First-principles data

[B3LYP-D4/C-PCM with no outer waters] aqueous species CrBr(H2O)5²⁺, octahedral, quartet: bond length from Cr to Br = 2.448 Å, shortest bond length from Cr to water = 2.004 Å, longest bond length from Cr to water = 2.041 Å